| crystal | symmetry | functional | G-modulus [GPa] | Young's modulus E [GPa] |
|---|---|---|---|---|
| HfSn6O8 (hafnium tin oxide) | R-3, no. 148 | DFT-r2SCAN | 30 | 70 |
| Pt2AlGe (platinum aluminum germanide) | Pmc2_1, no. 26 | DFT-r2SCAN | 63 | 167 |
| La2O3 | P21/m | DFT-r2SCAN | 22 | 59 |
| Ca2SbN3 | C2/m, no. 12 | r2SCAN+rVV10 | 100 | 244 |
| YPbSnGe | Cmcm | DFT (LDA) | 26 | 70 |
| Pt5Bi2Sb4 (platinum bismuth antimonide) | P-3m1, no. 164 | r2SCAN+D4 | 27 | 75 |
| Ba5Sb2O2 | P4/mmm | DFT-r2SCAN | 17 | 44 |
| AgCoTe4 (silver cobalt telluride) | P2_1/c, no. 14 | r2SCAN+rVV10 | 31 | 80 |
| PrRuSi (praseodymium ruthenium silicide) | P4/nmm, no. 129 | DFT-PBEsol | 50 | 125 |
| Cr4GaB4 (chromium gallium boride) | Immm, no. 71 | DFT-r2SCAN | 168 | 405 |
| EuIn15Te7Se16I | P1 | r2SCAN+rVV10 | 10 | 25 |
| Ni2Ga2Sb | P3m1 | DFT-r2SCAN | 21.1 | 59.7 |
| HfTi2N3 | Immm | DFT-r2SCAN | 180 | 444 |
| Cu2AlTe3 (copper aluminum telluride) | Cmc2_1, no. 36 | DFT-PBEsol | 18 | 49 |
| Co8Mn3BaGe3As2 | P4/nmm, no. 129 | DFT-r2SCAN | 62 | 157 |
| HgCu2GeTeS3 | Cm, no. 8 | DFT-r2SCAN | 26 | 69 |
| FeTiN2 (iron titanium nitride) | R3m, no. 160 | DFT-r2SCAN | 132 | 337 |
| La-Ni-Cu compound La2NiCu2 | Cmcm, no. 63 | DFT-r2SCAN | 16 | 44 |
| Y5Ge4 (yttrium germanide) | R3, no. 146 | DFT-r2SCAN | 37 | 94 |
| Ni2Rh3 | P21/m | DFT-r2SCAN | 82 | 221 |
| W7OsC8 | P-6m2 | DFT-r2SCAN | 301 | 725 |
| RbW2O6 | Cmmm | DFT-r2SCAN | 49 | 127 |
| TbCrSi (terbium chromium silicide) | P4/nmm, no. 129 | DFT-PBEsol | 42 | 109 |
| BaSc2O4 | C2/c | DFT-r2SCAN | 66 | 169 |
| Ca-Pd-Hg compound CaPd9Hg2 | Fmmm, no. 69 | DFT-r2SCAN | 37 | 103 |
| Au3CuLu3CaSi4 | P6_3/mmc, no. 194 | DFT-r2SCAN | 51 | 132 |
| MgAl2SiN4 | Pmn21 | r2SCAN+rVV10 | 122 | 305 |
| VSb2I2 | P-3m1, no. 164 | r2SCAN+rVV10 | 13 | 33 |
| W2Li6Te3Se4 | C2, no. 5 | r2SCAN+rVV10 | 14 | 38 |
| LiCa2Ge3 (lithium calcium germanide) | Pnnm, no. 58 | DFT-PBEsol | 34 | 82 |
| MoSeCl | P-1, no. 2 | r2SCAN+rVV10 | 19 | 51 |
| Hf2MgN3F | R-3m, no. 166 | r2SCAN+rVV10 | 82 | 212 |